Calculated properties

GaAs(110), with one OH on each top Ga and one H on each top As, band of the bend of OH bonded to Ga (the higher in wavenumber of 2 such; one mode per cell) at the reacting site after the step O-H* + SiMe3(NMe2) → O-SiMe3* + HNMe2, 1.4 nm² cell by DFT-PBEsol (remark: not checked against measurements; the product may have lower forms; rough, from few k-points) → infrared intensity (per cell, summed over both in-plane directions) 190 km/mol
α-cristobalite SiO2(101) surface with 4.9 single silanol groups per nm², band of the umbrella of CH3 bonded to C (one mode per cell) at the reacting site after the step O-MoCl4* + BEt3 → O-MoEtCl3* + BEt2Cl (earlier: MoCl5 binds at O-H and loses Cl as HCl), 1.6 nm² cell by DFT-PBEsol (remark: not checked against measurements; the product may have lower forms) → infrared intensity (per cell, field normal to the surface) 11 km/mol
pristine Ru(0001) slab, band of the C-C stretch of CH bonded to two C and Ru (mixed with the bend of CH bonded to two C and Ru; the 4th highest in wavenumber of 4 such; one mode per cell) at the reacting site after the step C5H5* → C5H4* + H* (earlier: Cp is adsorbed alone), 1.0 nm² cell by r²SCAN+rVV10 (remark: not checked against measurements; the product may have lower forms) → infrared intensity (per cell, field normal to the surface) 0.1 km/mol
hydrogen-terminated silicon (100)-(2×1) with one hydrogen atom at each end of every dimer, band of the umbrella of CH3 bonded to N (2 modes per cell) at the reacting site after the step Si-H* + Mo(NtBu)2(NMe2)2 → Si-Mo(NtBu)2(NMe2)* + HNMe2, 1.2 nm² cell by DFT-PBEsol (remark: not checked against measurements; the product may have lower forms) → infrared intensity (per cell, field normal to the surface) 0.7 km/mol
hydroxylated α-Al2O3(0001) (15.3 bridging OH/nm²), band of the rock of CH2 bonded to two C (mixed with the rock of CH3 bonded to C; one mode per cell) at the reacting site after the step O-H* + Ru(EtCp)2 → O-Ru(EtCp)* + EtCpH, 1.4 nm² cell by DFT-PBEsol (remark: not checked against measurements; the product may have lower forms; rough, from few k-points) → infrared intensity (per cell, summed over both in-plane directions) 6.4 km/mol
bare Ir(111), band of the umbrella of GeH3 bonded to Ir (one mode per cell) at the reacting site after the step GeH4 → GeH3* + H*, 1.0 nm² cell by r²SCAN+rVV10 (remark: not checked against measurements; the product may have lower forms) → infrared intensity (per cell, field normal to the surface) 110 km/mol
(-111) facet of monoclinic HfO2 hydroxylated to 2.3 terminal and 2.3 bridging OH sites per nm², band of the rock of CH3 bonded to Al and Hf (mixed with the rock of CH3 bonded to Al; 2 modes per cell) at the reacting site after the step O-H* + AlMe3 → O-AlMe2* + CH4, 1.3 nm² cell by r²SCAN+rVV10 (remark: not checked against measurements; the product may have lower forms) → infrared intensity (per cell, field normal to the surface) 4.6 km/mol
β-Si3N4(0001) covered with NH2 (6.0 nm⁻²) and NH (6.0 nm⁻²), band of the symmetric N-H stretch of weakly hydrogen-bonded NH2 bonded to Si (one mode per cell) at the reacting site after the step N-HfCl3* + N2H4 → N-HfCl2(NHNH2)* + HCl (earlier: HfCl4 binds at N-H and loses Cl as HCl), 1.5 nm² cell by DFT-PBEsol (remark: not checked against measurements; the product may have lower forms) → infrared intensity (per cell, field normal to the surface) 10 km/mol
pristine Mo(110) slab, band of the C-H stretch of CH2 bonded to C and three Mo (the higher in wavenumber of 2 such; one mode per cell) at the reacting site after the step Et* → CH2=CH2* + H* (earlier: Et is adsorbed alone), 1.1 nm² cell by r²SCAN+rVV10 (remark: not checked against measurements; the product may have lower forms) → infrared intensity (per cell, field normal to the surface) 0.0 km/mol
amorphous InGaZnO4 with 6.9 OH/nm², band of the Ga-O stretch of O bonded to Ga, Hf, In and Zn (mixed with the Zn-O stretch of O bonded to Ga, Hf, In and Zn; one mode per cell) at the reacting site after the step O-HfCl3* + H2O → O-HfCl2(OH)* + HCl (earlier: HfCl4 binds at O-H and loses Cl as HCl), 1.2 nm² cell by r²SCAN+rVV10 (remark: not checked against measurements; one small patch, and a learned potential made the glass; other bonds also changed, which the equation doesn't show; the product may have lower forms) → infrared intensity (per cell, field normal to the surface) 1.3 km/mol
bare hexagonal La2O3(0001), band of the antisymmetric C-H stretch of CH3 bonded to Si (the higher in wavenumber of 2 such; one mode per cell) at the reacting site after the step SiMe3(NMe2) → SiMe3* + NMe2*, 1.2 nm² cell by DFT-PBEsol (remark: not checked against measurements; the product may have lower forms) → infrared intensity (per cell, field normal to the surface) 0.0 km/mol
Ge(111), with one H on each top Ge atom, band of the antisymmetric deformation of CH3 bonded to Si (6 modes per cell) at the reacting site after the step Ge-H* + SiMe3(NMe2) → Ge-SiMe3* + HNMe2, 1.2 nm² cell by rev-vdW-DF2 (remark: not checked against measurements; the product may have lower forms) → infrared intensity (per cell, field normal to the surface) 3.5 km/mol
(2×1)-reconstructed Si0.5Ge0.5(100) surface with each dimer atom capped by a single H, band of the rock of CH2 bonded to C and N (mixed with the rock of CH3 bonded to C; 2 modes per cell) at the reacting site after the step Si-H* + Hf(NEtMe)4 → Si-Hf(NEtMe)3* + HNEtMe, 1.2 nm² cell by r²SCAN+rVV10 (remark: not checked against measurements; one random arrangement of the alloy; the product may have lower forms) → infrared intensity (per cell, field normal to the surface) 1.0 km/mol